Computed values

Sn2AgLa2, film, in (100) orientation,, film thickness ~8 Å, plane indexed on the ordered lattice
functional: v2-sregTM
electronic DOS in a window of about ±0.2 eV centered on the Fermi energy: 0.772 states/eV per atom

NiIrSr2O6 in I4/m
functional: LDA
electronic DOS in a window of about ±0.2 eV centered on the Fermi energy: 0.699 states/eV per atom
spin polarisation in the vicinity of the Fermi level: 4.93 %
maximum local spin moment: 1.557 Bohr magnetons

Al2Ag5 in R-3m, (10-11) surface plane, 10.0 Å slab
functional: r2SCAN+D3(BJ)-ATM
remark: doubtful: the cells may differ in a second way, such as a distortion that only some of them made, so their differences needn't come from the stated change
electronic DOS in a window of about ±0.2 eV centered on the Fermi energy: 0.314 states/eV per atom

V4InC2Sb in P-6m2, (11-20) surface, 7.7 Å film
functional: HSE06
electronic DOS in a window of about ±0.2 eV centered on the Fermi energy: 0.393 states/eV per atom

Zr3Y in P63/mmc, (0001) surface plane, 7.8 Å slab
functional: r2SCAN
electronic DOS in a window of about ±0.2 eV centered on the Fermi energy: 1.589 states/eV per atom

Co5Fe2Si in Pbam, (1 0 0) surface plane, 12.0 Å slab
functional: HSE06
electronic DOS in a window of about ±0.2 eV centered on the Fermi energy: 0.207 states/eV per atom
spin polarisation in the vicinity of the Fermi level: 10.49 %
maximum local spin moment: 3.374 Bohr magnetons

PdRh2Ru in P4/mmm
functional: HSE06
electronic DOS in a window of about ±0.2 eV centered on the Fermi energy: 0.830 states/eV per atom
Fermi velocity averaged over the Fermi surface: 5.941 10⁵ m/s

Al3Pd2IrY3 in P-62m, (10-10) surface plane, 12.1 Å slab
functional: r2SCAN
electronic DOS in a window of about ±0.2 eV centered on the Fermi energy: 0.667 states/eV per atom

Ag4La5 in C2/m, (0 1 0) surface plane, 8.0 Å slab
functional: r2SCAN+D3(BJ)+SOC
electronic DOS in a window of about ±0.2 eV centered on the Fermi energy: 1.082 states/eV per atom

Y2ScZr3N6 in C2/m, (010) surface, 14.7 Å film
functional: r2SCAN
electronic DOS in a window of about ±0.2 eV centered on the Fermi energy: 0.384 states/eV per atom

GaInAg2Sr in Imm2
functional: HSE06
electronic DOS in a window of about ±0.2 eV centered on the Fermi energy: 0.369 states/eV per atom

Mg5Sb in Cmmm, (1 0 0) surface plane, 4.4 Å slab
functional: BEEF-vdW
electronic DOS in a window of about ±0.2 eV centered on the Fermi energy: 0.549 states/eV per atom

In5Hf2 in P4/mbm, (1 0 0) surface plane, 10.2 Å slab
functional: WC
electronic DOS in a window of about ±0.2 eV centered on the Fermi energy: 0.733 states/eV per atom

Pd4RhFe4 in I4/mmm, (1 1 0) surface plane, 11.2 Å slab
functional: PBEsol
electronic DOS in a window of about ±0.2 eV centered on the Fermi energy: 1.077 states/eV per atom
spin polarisation in the vicinity of the Fermi level: -60.36 %
maximum local spin moment: 3.167 Bohr magnetons

ZnCuPt2Sc4, film, in (11-20) orientation,, roughly 9 Å in thickness, a {110} face of the cubic parent, outermost copper substituted with nickel
functional: HSE12s
electronic DOS in a window of about ±0.2 eV centered on the Fermi energy: 0.622 states/eV per atom

Sc2SiS, film, in (11-20) orientation,, roughly 7 Å in thickness, corresponding to a {110} face of the cubic parent
functional: rev-vdW-DF2
electronic DOS in a window of about ±0.2 eV centered on the Fermi energy: 0.546 states/eV per atom